Simulation summary

[r²SCAN] Sr₂Pt₄Zn₅ intermetallic [Fmmm]: DOS(EF) = 0.22 per eV per atom
[r2SCAN shifted to the HSE06 gap + spin-orbit coupling] Na₂TeCl₆ [R3̄]: absorption threshold for vertical transitions at α = 1 μm⁻¹ = 3.63 eV, calculated onset–gap separation (E_onset − E_gap) = 0.11 eV, absorption threshold for vertical transitions at α = 10 μm⁻¹ = 3.63 eV, absorption coefficient at 589 nm from direct transitions = 0.00 per μm, η_max of an ideal 0.5 μm thick solar cell (direct transitions only) = 0.7 %
[r²SCAN] Rh₆AuIn₅ intermetallic [Cmmm]: C44 = 93.7 GPa, C55 = 94.2 GPa, C66 = 40.7 GPa
[r²SCAN] Na₃NiMn₃S₈ (sodium nickel manganese sulfide) [R3̄m]: nearest-neighbour Ni–S distance = 2.36 Å, nearest-neighbour Mn–S distance = 2.40 Å, nearest-neighbour Na–S distance = 2.81 Å
[r2SCAN+U] CaMn₂F₁₀ (calcium manganese fluoride) [C2]: total magnetic moment per atom = 0.00 μB per atom
[r2SCAN+rVV10] Sn₄As₆P [Cc]: P-site Vzz = 0.83 ×10²¹ V/m², EFG asymmetry (P) = 0.46
[r²SCAN] Ca8Pd2Bi [C2/m]: cell volume per atom = 31.8 Å^3/atom
[r2SCAN+rVV10] RbYTe₂ (rubidium yttrium telluride) [P6₃/mmc]: electron band mass = 0.52 m0